Compound & Space group & Case & Theory & Remark & Result \\
\hline
ordered Si$_{2.25}$Ge$_{0.75}$N$_4$ & #1 & neutral N vacancy (V$_{N}$) (site 6 of 16), 28-atom host supercell, chemical potentials taken from the elemental phases & GGA-PBEsol & doubtful: it includes the strain energy of another functional's geometry & ΔE$_f$ 4.03 eV \\
cubic strontium titanium trioxide & #221 & neutral Sr-on-Ti antisite defect (Sr$_{Ti}$), calculated in a cell of 40 atoms & WC & doubtful: the moment doesn't fit the electron count, so bands are partly filled on this k-mesh & net magnetic moment of the simulation cell (spin only) 0.667 Bohr magnetons; max. atomic spin moment m$_s$ 0.088 Bohr magnetons \\
BaNbS$_3$ & #194 & Bi on the Nb site (Bi$_{Nb}$), 1/6 substitution & vdW-DF & doubtful: the average over energy may be far from the value at the Fermi level itself, and can even change the other way & DOS near E$_F$ (about ±0.4 eV) 0.139 states/eV per atom \\
(11$\bar{2}$0)-oriented MoOs surface & #187 & 5.5 Å thin film & GGA-PBEsol & - & surface energy γ 3.29 J m-2 \\